Calculated properties

r2SCAN+rVV10 run on H2S adsorbed on Pt(111)-(2×2)-O with 0.25 ML O in fcc hollows, molecular adsorption, coverage 0.94 nm⁻² finished: min. d(S–Pt), adsorbate S to surface Pt = 2.32 angstrom, largest S-H bond length change, adsorbed minus free molecule = 0.014 angstrom
r2SCAN+rVV10 run on amorphous SiO2 with 4.1 OH per nm², surface O atom (bonded to Si, and to Ta of the adsorbate; 0.4 Å below the adsorbate-free surface's top heavy atom; one of 3 alike) beside the adsorbed product of the step O-H* + (O)2TaCl3* → (O)3TaCl2* + HCl (earlier: TaCl5 binds at O-H and loses Cl as HCl, then the grafted group loses Cl as HCl to another O-H), coverage 0.69 per nm² (remark: one small patch, and a learned potential made the glass; the surface is metastable, as it has a lower form; the product may have lower forms) finished: d_O-Si = 1.65 angstrom, O(surface)-Ta(adsorbate) bond distance = 1.93 angstrom
r2SCAN on r2SCAN+rVV10 geometries run on AlN(10-10) with one NH2 adsorbed at each top-layer Al site and one H at each top-layer N site, N atom (in CH5AlN; bonded to 2 H and Al; accepting 2 H bonds from N, donating an H bond to N) of the adsorbed product of the step N-AlMe2* + NH3 → N-AlMe(NH2)* + CH4 (earlier: AlMe3 monomer binds at N-H and loses Me as CH4), surface coverage 1.08 nm⁻² (remark: the product may have lower forms) finished: ground-state Bader charge of N = -1.61 e, Bader charge of N with the core hole (hole charge included) = -1.39 e, number of electrons gained by the adsorbate on core-hole formation from Bader analysis, which overestimates the charge transfer = 0.19
r2SCAN+rVV10 with PBEsol's Born charges and ε∞ run on anatase TiO2 with 2 Sc for Ti and 2 Cl for O in 8 formula units, lowest arrangement found, stress-free, space group P1, the ideal anatase cell's axes a ≤ b, single domain at 0 K and fixed strain (remark: this method missed its lab check) finished: b-axis relative permittivity between −1 and +1 MV/cm = 36.8, induced dipole moment per unit volume along b at 1 MV/cm (dielectrically stiffer sense) = 3.16 μC/cm², stored energy density ∫E dP from 0 to 1 MV/cm along b, on the stiffer side of the P–E curve = 1.57 J/cm³, P_ind along b at 1 MV/cm (softer field polarity) = 3.18 μC/cm², dielectric energy density at 1 MV/cm applied in the more easily polarised sense of the b axis = 1.58 J/cm³
ωB97M-V without VV10//ωB97X-D3(BJ) run on gaseous AuCl(PF3), name: chloro(trifluorophosphine)gold finished: total dipole moment = 4.52 D
ωB97M-V//ωB97X-D3(BJ) run on reactant adduct of the vapor-phase abstraction step MoBr4 + SiH3 → MoBr3 + SiH3Br, total spin 3/2 (remark: not checked against measurements) finished: enthalpy relative to the separated reactants at 298 K = -71.2 kJ mol⁻¹
DD-PBE0 run on chlorine incorporated in place of oxygen in an amorphous oxide of In, Ga and Zn in the atomic ratio 3:1:1, O site originally coordinated by Zn (2.07 Å) and three In (2.12, 2.16, 2.22 Å), EF at the CBM, referenced to ½Cl2 and ½O2 (remark: a learned potential made the glass; not checked against measurements; one site in one model; the ion has left its site, so it's more like an interstitial near a neutral vacancy) finished: formation energy in charge state -1 = 3.88 eV
PBE0-D3(BJ) run on gas-phase reaction TaH5 + NH3 → TaH4(NH2) + H2 (remark: not checked against measurements) finished: enthalpy of reaction at 298 K = -141.4 kJ mol⁻¹, entropy of reaction at 298 K and 1 bar = -25 J/(mol K)
DFT-r2SCAN run on InGaZnO4 (amorphous, low density, 4.75 g/cm³), O atom (bonded to 1 In and 2 Ga; 3.66 Å from the defect) at interstitial H (charge -1; as a hydroxyl; nearest metals Ga at 2.4 Å, In at 2.5 Å, In at 2.6 Å, In at 2.8 Å and Ga at 3.0 Å) (remark: not checked against measurements; a learned potential made the glass; it may ionize in a larger cell; metals trap two of the electrons, and in HSE06 such forms are almost never as stable as charge +1; without the cell's charged background, about 0.2 eV higher per unit of positive charge; with the core hole its sign may differ) finished: initial-state oxygen 1s core-electron binding energy minus its mean value in the film without defects = 0.58 eV, O 1s binding energy shift without final-state effects, relative to the same atom in the absence of the defect = -0.02 eV
PBEsol on r2SCAN+rVV10 geometries run on Y on the Hf sublattice at the 180° domain boundary on (010) in polar orthorhombic HfO2 (Pca2_1, No. 29), with the tetragonal pattern reversed and the polar layers in register, which is locally Pbca, charge -1, defect at (0, 0, 0) of the non-polar parent's cell, one defect per 53 Å² of wall, wall moving with oxygen staying in its cation tetrahedron (remark: not checked against measurements) finished: energy barrier for moving the defect-free domain wall over the same wall area = 1.937 eV
LAK with a full core hole on r2SCAN geometries run on amorphous In-Zn oxide (In:Zn = 1:1), mean spectrum of 8 random O atoms, defect-free, quenched sample 4, 1 eV broadening, energy scale calibrated to ZnO's measured peak (remark: not checked against measurements; a learned potential made the glass) finished: O K-edge XAS peak cross-section (1st of 2 peaks) = 0.87 Mb, peak absorption cross section at the oxygen K edge (2nd peak out of 2) = 0.78 Mb
RPBE run on isolated Cu adatom on one pseudomorphic Cu layer grown on Co(0001) (remark: the same calculation in r2SCAN+rVV10 missed its lab check on metal adatoms; the added element's arrangement is assumed) finished: adsorption energy relative to the free atom (negative = bound) = -2.407 eV
HSE06 on r2SCAN+rVV10 geometries run on monoclinic P21/c phase of ZrO2 with 12.5% of its cations replaced by germanium atoms grouped on neighbouring sites, supercell of Zr28Ge4O64, σij = 0 for all components (remark: not checked against measurements; the monoclinic phase is strongly distorted) finished: HOMO offset relative to the polar orthorhombic Pca2_1 phase, with levels aligned at the anions = 0.06 eV, conduction band minimum relative to that of the polar Pca21 phase (aligned at the anions) = -0.08 eV
scalar-relativistic r2SCAN run on Ir–Bi pair (neutral atoms, isolated), state: lowest found, ratio: interaction energy / unscreened nuclear repulsion energy (remark: not checked against measurements; lacks spin-orbit coupling, which matters here) finished: screening function at an interatomic distance of 1.2 Å = 0.00209, screening function at an interatomic distance of 1.3 Å = 0.00147, screening function at an interatomic distance of 1.4 Å = 0.00102, screening function at an interatomic distance of 1.5 Å = 0.000693, screening function at an interatomic distance of 1.6 Å = 0.000448, screening function at an interatomic distance of 1.8 Å = 0.000150
HSE06 (relaxed in HSE06) run on O at an interstitial site in amorphous Ga-Zn oxide (Ga:Zn = 1:1 at. ratio), site hosting a peroxide anion at net defect charge 0, cation–O distances 1.91 Å (Ga) and 2.00 Å (Zn) for one atom, 1.89 Å (Ga) and 2.32 Å (Zn) for the other, electron chemical potential at the CBM, ½O2 reference state (remark: a learned potential made the glass; not checked against measurements, and a related check on crystals missed; one site in one model) finished: formation energy in charge state 0 = 0.92 eV, formation energy in charge state -2 = -2.05 eV
HISS run on zinc-blende GaP (F-43m), Ru on Ga's site, net spin 2 μB at charge -1 and 3 μB at charge -2 (remark: the spin is unsure; such values missed their lab check) finished: free-to-bound emission linewidth at 0 K (electron capture in charge state -1) = 0.15 eV, emission bandwidth at 0 K for hole capture by a center of charge -2 = 0.16 eV